First-principles data

1. Ba4Sr2Ti2V3O16 (I4/mmm): r²SCAN density 5.96 g/cm³, energy above competing phases 47 meV/atom, cohesive energy 6.13 eV/atom, states at Fermi level 0.13 per eV per atom